First-principles data

r2SCAN+rVV10 run on single cobalt adatom on the (111) surface of iridium with quarter-monolayer chlorine coverage (remark: this method missed its lab check on metal adatoms; the slab's magnetism may be an artefact; the added element's arrangement is assumed) finished: adatom adsorption energy E_ads (gas-phase atom as zero, negative if bound) = -4.990 eV
r2SCAN+rVV10 run on Sb/MgO(100) (single adatom, bare surface) (remark: not checked against measurements) finished: adatom adsorption energy E_ads (gas-phase atom as zero, negative if bound) = -0.679 eV
r2SCAN+rVV10 run on one adsorbed Si atom on an Rh(100) substrate (remark: not checked against measurements; the program warned about an electronic state) finished: adatom adsorption energy E_ads (gas-phase atom as zero, negative if bound) = -7.021 eV
r2SCAN+rVV10 run on one adsorbed Cu atom on an Zn(0001) substrate (remark: this method missed its lab check on metal adatoms) finished: adatom adsorption energy E_ads (gas-phase atom as zero, negative if bound) = -2.235 eV
r2SCAN+rVV10 run on a single In adatom on bare ZrN(100) (remark: this method missed its lab check on metal adatoms; the program warned about an electronic state) finished: adatom adsorption energy E_ads (gas-phase atom as zero, negative if bound) = -2.555 eV
HSE06+D3(BJ)//r2SCAN+rVV10 run on lone chromium adatom on the bare (-111) facet of monoclinic-phase ZrO2 (remark: the same calculation in r2SCAN+rVV10 missed its lab check on metal adatoms) finished: adatom adsorption energy E_ads (gas-phase atom as zero, negative if bound) = -1.299 eV
GGA-PBEsol run on single cobalt adatom on the (111) surface of copper with quarter-monolayer oxygen coverage (remark: the same calculation in r2SCAN+rVV10 missed its lab check on metal adatoms; the adatom is metastable, as it's lower once it enters or rearranges the surface; the added element's arrangement is assumed) finished: adatom adsorption energy E_ads (gas-phase atom as zero, negative if bound) = -4.950 eV
r2SCAN+rVV10 run on single molybdenum adatom on the (111) surface of platinum with quarter-monolayer chlorine coverage (remark: this method missed its lab check on metal adatoms; it has partly or wholly broken a bond of the surface; the program warned about an electronic state; the slab's magnetism may be an artefact; the clean slab's structure differs between functionals; the added element's arrangement is assumed) finished: adatom adsorption energy E_ads (gas-phase atom as zero, negative if bound) = -7.279 eV
GGA-PBEsol run on single adatom of W on Ta(110) with one quarter of its top-layer sites taken by Mn (remark: the same calculation in r2SCAN+rVV10 missed its lab check on metal adatoms; a lower site may have been missed; the clean slab's structure differs between functionals; the added element's arrangement is assumed) finished: adatom adsorption energy E_ads (gas-phase atom as zero, negative if bound) = -7.917 eV
rev-vdW-DF2 run on Fe/TiC(100) (single adatom, bare surface) (remark: the same calculation in r2SCAN+rVV10 missed its lab check on metal adatoms) finished: adatom adsorption energy E_ads (gas-phase atom as zero, negative if bound) = -3.310 eV
r2SCAN+rVV10 run on a single W adatom on Mo(110) with Ge in a quarter of its top layer (remark: this method missed its lab check on metal adatoms; the added element's arrangement is assumed) finished: adatom adsorption energy E_ads (gas-phase atom as zero, negative if bound) = -5.609 eV
r2SCAN+rVV10 run on one adsorbed Cr atom on an Au(111) substrate (remark: this method missed its lab check on metal adatoms) finished: adatom adsorption energy E_ads (gas-phase atom as zero, negative if bound) = -2.482 eV
GGA-PBEsol run on isolated Mg adatom on fully H-terminated diamond(111), one H per top C atom (remark: the same calculation in r2SCAN+rVV10 missed its lab check on metal adatoms) finished: adatom adsorption energy E_ads (gas-phase atom as zero, negative if bound) = -0.077 eV
RPBE run on isolated Al adatom on Co(0001) under 3% biaxial tensile strain (remark: the same calculation in r2SCAN+rVV10 missed its lab check on metal adatoms) finished: adatom adsorption energy E_ads (gas-phase atom as zero, negative if bound) = -3.175 eV
r2SCAN+rVV10 run on adsorbed Sn monomer on ML 1T-HfS2 (remark: this method missed its lab check on metal adatoms; may depend on the cell and k-mesh) finished: adatom adsorption energy E_ads (gas-phase atom as zero, negative if bound) = -1.990 eV
HSE06+D3(BJ)//r2SCAN+rVV10 run on Ru single adatom on one-layer WSe2, 3% biaxial stretch (remark: the same calculation in r2SCAN+rVV10 missed its lab check on metal adatoms) finished: adatom adsorption energy E_ads (gas-phase atom as zero, negative if bound) = -2.344 eV